First-principles data

pristine Mo(110), reaction CHO2* → H* + CO2 at a full inhibitor layer of HCOOH (bound by HCOOH → CHO2* + ½ H2; 7.2 per nm²), 1.54 nm² cell
functional: transition-state theory on rev-vdW-DF2//r²SCAN+rVV10
remark: r2SCAN+rVV10 missed its lab check on layers' densities and losses; a higher saddle may lie on the way
log10 of net reaction events per site per second at 150 °C, disregarding competing reactions: -2.9
log10 of net reaction events per site per second at 250 °C, disregarding competing reactions: 0.6
log10 of net reaction events per site per second at 350 °C, disregarding competing reactions: 2.8
log10 of net reaction events per site per second at 450 °C, disregarding competing reactions: 4.3

amorphous HfO₂ with 6.7×10¹⁴ OH/cm², reaction Ru(tmm)(CO)3 → Ru(tmm)(CO)2* + CO (Ru(tmm)(CO)3 = tricarbonyl(trimethylenemethane)ruthenium) at a full inhibitor layer of acetylacetone (enol) (bound by Hacac + OH* → C5H7O2* + H2O; 3.3 per nm²), less one molecule per cell,, 1.19 nm² cell, gas at 10 Pa
functional: transition-state theory on optB88-vdW//r²SCAN+rVV10
remark: not checked against measurements; from a constrained structure, not a true saddle; one patch of a glass that a learned potential made; with estimated vibrations
log10 of net reaction events per site per second at 150 °C, disregarding competing reactions: -20.0
log10 of net reaction events per site per second at 250 °C, disregarding competing reactions: -16.3
log10 of net reaction events per site per second at 350 °C, disregarding competing reactions: -13.7

amorphous WO₃ surface bearing 4.1 OH groups per square nanometer, a model of the native oxide on W metal, reaction Hacac → acac* + H* (by O-H scission; Hacac = acetylacetone (enol)), 1.46 nm² cell, gas at 10 Pa
functional: transition-state theory on r²SCAN+rVV10
remark: this method missed its lab check on sticking probabilities; from a constrained structure, not a true saddle; one patch of a glass that a learned potential made; the product can fall back, so it assumes a further step that takes 1 s; with estimated vibrations
log10 of net reaction events per site per second at 150 °C, disregarding competing reactions: 0.0
log10 of net reaction events per site per second at 250 °C, disregarding competing reactions: -2.8
log10 of net reaction events per site per second at 350 °C, disregarding competing reactions: -4.7
log10 of net reaction events per site per second at 450 °C, disregarding competing reactions: -6.1

pristine Ru(0001), reaction [C4H9S]* + HfCl4 → Cl* + [C4H9S]HfCl3 at a full inhibitor layer of butanethiol (bound by BuSH → C4H9S* + ½ H2; 5.7 per nm²), less one molecule per cell,, 1.57 nm² cell, gas at 10 Pa
functional: transition-state theory on rev-vdW-DF2//r²SCAN+rVV10
remark: not checked against measurements; from a constrained structure, not a true saddle; the separated products may be too high; the top may be a constrained point on the way into the layer; with estimated vibrations
log10 of net reaction events per site per second at 150 °C, disregarding competing reactions: -13.0
log10 of net reaction events per site per second at 250 °C, disregarding competing reactions: -10.4
log10 of net reaction events per site per second at 350 °C, disregarding competing reactions: -8.7

amorphous TiO₂ with 4.1×10¹⁴ OH/cm², reaction O-H* + HfCl4 → O-HfCl3* + HCl at a full inhibitor layer of pyridine (bound by pyridine + H* → C5H6N*; 1.4 per nm²), 1.46 nm² cell, gas at 10 Pa
functional: transition-state theory on r²SCAN+rVV10
remark: not checked against measurements; from a constrained structure, not a true saddle; includes a rearrangement of the surface; one patch of a glass that a learned potential made; the reference layer relaxed to a lower form; with estimated vibrations
log10 of net reaction events per site per second at 150 °C, disregarding competing reactions: 3.0
log10 of net reaction events per site per second at 250 °C, disregarding competing reactions: 4.1
log10 of net reaction events per site per second at 350 °C, disregarding competing reactions: 4.1

amorphous Si3N4 with 4.3 NH2 and 4.3 NH per nm², reaction N-H* + HfCp(NMe2)3 → N-Hf(C5H5)(NMe2)2* + HNMe2 (HfCp(NMe2)3 = (cyclopentadienyl)tris(dimethylamido)hafnium) at a full inhibitor layer of benzenethiol (bound by PhSH + NH2* → C6H5S* + NH3; 3.4 per nm²), less one molecule per cell,, 1.16 nm² cell, gas at 10 Pa
functional: transition-state theory on rev-vdW-DF2//r²SCAN+rVV10
remark: not checked against measurements; its edge-sharing tetrahedra may be unusually reactive; one patch of a glass that a learned potential made; the slab has a lower form; with estimated vibrations
log10 of net reaction events per site per second at 150 °C, disregarding competing reactions: -19.0
log10 of net reaction events per site per second at 250 °C, disregarding competing reactions: -16.4
log10 of net reaction events per site per second at 350 °C, disregarding competing reactions: -14.7

bare W(110), reaction AcOH → C2H3O2* + H* (by C-H scission; AcOH = acetic acid), 1.13 nm² cell, gas at 10 Pa
functional: transition-state theory on rev-vdW-DF2//r²SCAN+rVV10
remark: this method missed its lab check on sticking probabilities; assumes that the H is carried off; the adsorbed molecule has a nearly broken bond
log10 of net reaction events per site per second at 150 °C, disregarding competing reactions: 4.0
log10 of net reaction events per site per second at 250 °C, disregarding competing reactions: 4.5
log10 of net reaction events per site per second at 350 °C, disregarding competing reactions: 4.4
log10 of net reaction events per site per second at 450 °C, disregarding competing reactions: 4.4

amorphous SiO2 with 4.1 OH per nm², reaction O-[C2H6ClSi]* + Hf(NMe2)4 → O-Hf(NMe2)3* + [C2H6ClSi]NMe2 (Hf(NMe2)4 = tetrakis(dimethylamido)hafnium) at a full inhibitor layer of dichlorodimethylsilane (bound by SiMe2Cl2 + H* → SiC2H6Cl* + HCl; 2.8 per nm²), 1.45 nm² cell, gas at 10 Pa
functional: transition-state theory on rev-vdW-DF2//r²SCAN+rVV10
remark: not checked against measurements; an unconfirmed saddle; one patch of a glass that a learned potential made; the slab has a lower form; with estimated vibrations
log10 of net reaction events per site per second at 150 °C, disregarding competing reactions: -32.4
log10 of net reaction events per site per second at 250 °C, disregarding competing reactions: -27.2
log10 of net reaction events per site per second at 350 °C, disregarding competing reactions: -23.7

clean TiN(100), reaction Ru(tmm)(CO)3 → Ru(tmm)(CO)2* + CO* (Ru(tmm)(CO)3 = tricarbonyl(trimethylenemethane)ruthenium) at a full inhibitor layer of benzenethiol (bound by PhSH → C6H5S* + ½ H2; 2.8 per nm²), 1.78 nm² cell, gas at 10 Pa
functional: transition-state theory on r²SCAN+rVV10
remark: not checked against measurements; a higher saddle may lie on the way; from a constrained structure, not a true saddle; its electronic state is in doubt; other bonds change too; the product can fall back, so it assumes a further step that takes 1 s; with estimated vibrations
log10 of net reaction events per site per second at 150 °C, disregarding competing reactions: -15.1
log10 of net reaction events per site per second at 250 °C, disregarding competing reactions: -14.8
log10 of net reaction events per site per second at 350 °C, disregarding competing reactions: -14.6

pristine Cu(111), reaction Ru(EtCp)2 → C14H17Ru* + H* (by C-H scission; Ru(EtCp)2 = bis(ethylcyclopentadienyl)ruthenium) at a full inhibitor layer of 1-hexyne (bound by BuCCH → C6H9* + ½ H2; 6.1 per nm²), less one molecule per cell,, 1.48 nm² cell, gas at 10 Pa
functional: transition-state theory on rev-vdW-DF2//r²SCAN+rVV10
remark: not checked against measurements; assumes that the H is carried off; the inhibitors move aside, over an unknown barrier; with estimated vibrations
log10 of net reaction events per site per second at 150 °C, disregarding competing reactions: -23.3
log10 of net reaction events per site per second at 250 °C, disregarding competing reactions: -19.0
log10 of net reaction events per site per second at 350 °C, disregarding competing reactions: -16.0

amorphous Al₂O₃ with 7.2×10¹⁴ OH/cm², reaction O-H* + SiMe2(nBu)(NMe2) → O-SiMe2(nBu)* + HNMe2 (SiMe2(nBu)(NMe2) = butyl(dimethylamino)dimethylsilane), 2.22 nm² cell, gas at 10 Pa
functional: transition-state theory on HSE06-D3(BJ)//r²SCAN+rVV10
remark: r2SCAN+rVV10 missed its lab check on sticking probabilities; a lower path may exist; one patch of a glass that a learned potential made; the slab has a lower form
log10 of net reaction events per site per second at 150 °C, disregarding competing reactions: -1.1
log10 of net reaction events per site per second at 250 °C, disregarding competing reactions: -1.8
log10 of net reaction events per site per second at 350 °C, disregarding competing reactions: -2.2
log10 of net reaction events per site per second at 450 °C, disregarding competing reactions: -2.6

hydroxylated m-ZrO₂(1̄11) surface (4.5 bridging OH/nm²), reaction O-H* + Ru(tmm)(CO)3 → O-Ru(CO)3(tmm·H)* (Ru(tmm)(CO)3 = tricarbonyl(trimethylenemethane)ruthenium) at a full inhibitor layer of aniline (bound by aniline + OH* → C6H6N* + H2O; 2.3 per nm²), less one molecule per cell,, 1.33 nm² cell, gas at 10 Pa
functional: transition-state theory on optB88-vdW//r²SCAN+rVV10
remark: not checked against measurements; other bonds change too; the product can fall back, so it assumes a further step that takes 1 s; with estimated vibrations
log10 of net reaction events per site per second at 150 °C, disregarding competing reactions: -9.9
log10 of net reaction events per site per second at 250 °C, disregarding competing reactions: -10.3
log10 of net reaction events per site per second at 350 °C, disregarding competing reactions: -10.8

OH-terminated 4H-SiC(0001) (one OH per surface Si atom), reaction O-H* + Hf(NMe2)4 → O-Hf(NMe2)3* + HNMe2 (with further changes of bonds; Hf(NMe2)4 = tetrakis(dimethylamido)hafnium), 0.98 nm² cell, gas at 10 Pa
functional: transition-state theory on rev-vdW-DF2//r²SCAN+rVV10
remark: this method missed its lab check on sticking probabilities; includes a surface proton's move; no saddle was found; on the hexagonally stacked one of this polytype's two terraces; other bonds change too
log10 of net reaction events per site per second at 150 °C, disregarding competing reactions: 3.0
log10 of net reaction events per site per second at 250 °C, disregarding competing reactions: 1.0
log10 of net reaction events per site per second at 350 °C, disregarding competing reactions: -0.3
log10 of net reaction events per site per second at 450 °C, disregarding competing reactions: -1.3

Ge(100)-(2×1) with H-Ge-Ge-H surface dimers (one H per dimer atom), reaction Ge-H* + Ge2H6 → Ge-GeH3* + GeH4, 1.28 nm² cell, gas at 10 Pa
functional: transition-state theory on optB88-vdW//r²SCAN+rVV10
remark: r2SCAN+rVV10 missed its lab check on sticking probabilities; a lower path may exist; with estimated vibrations
log10 of net reaction events per site per second at 150 °C, disregarding competing reactions: -16.8
log10 of net reaction events per site per second at 250 °C, disregarding competing reactions: -13.5
log10 of net reaction events per site per second at 350 °C, disregarding competing reactions: -11.2
log10 of net reaction events per site per second at 450 °C, disregarding competing reactions: -9.6

Cu₂O(100) surface bearing 5.6 bridging OH groups per nm², representing the native oxide of copper, reaction O-[C4H12NSi]* + HfCl4 → O-HfCl3* + [C4H12NSi]Cl at a full inhibitor layer of bis(dimethylamino)dimethylsilane (bound by SiMe2(NMe2)2 + H* → SiC4H12N* + C2H7N; 1.4 per nm²), 1.43 nm² cell, gas at 10 Pa
functional: transition-state theory on rev-vdW-DF2//r²SCAN+rVV10
remark: not checked against measurements; with estimated vibrations
log10 of net reaction events per site per second at 150 °C, disregarding competing reactions: -10.2
log10 of net reaction events per site per second at 250 °C, disregarding competing reactions: -7.4
log10 of net reaction events per site per second at 350 °C, disregarding competing reactions: -6.3

bare Pt(111), reaction [C4H9S]* + Ru(tmm)(CO)3 → [C4H9S]Ru(tmm)(CO)2* + CO (Ru(tmm)(CO)3 = tricarbonyl(trimethylenemethane)ruthenium) at a full inhibitor layer of butanethiol (bound by BuSH → C4H9S* + ½ H2; 5.4 per nm²), 1.67 nm² cell, gas at 10 Pa
functional: transition-state theory on optB88-vdW//r²SCAN+rVV10
remark: not checked against measurements; from a constrained structure, not a true saddle; the final products' energy is unknown; with estimated vibrations
log10 of net reaction events per site per second at 150 °C, disregarding competing reactions: -57.8
log10 of net reaction events per site per second at 250 °C, disregarding competing reactions: -47.2
log10 of net reaction events per site per second at 350 °C, disregarding competing reactions: -39.9

pristine Co(0001), reaction Ru(tmm)(CO)3 → Ru(tmm)(CO)2* + CO* (Ru(tmm)(CO)3 = tricarbonyl(trimethylenemethane)ruthenium) at a full inhibitor layer of butanethiol (bound by BuSH → C4H9S* + ½ H2; 6.1 per nm²), 1.47 nm² cell, gas at 10 Pa
functional: transition-state theory on optB88-vdW//r²SCAN+rVV10
remark: not checked against measurements; from a constrained structure, not a true saddle; other bonds change too; the final products' energy is unknown; the inhibitors move aside, over an unknown barrier; the top may be a constrained point on the way into the layer; with estimated vibrations
log10 of net reaction events per site per second at 150 °C, disregarding competing reactions: -81.1
log10 of net reaction events per site per second at 250 °C, disregarding competing reactions: -65.9
log10 of net reaction events per site per second at 350 °C, disregarding competing reactions: -55.5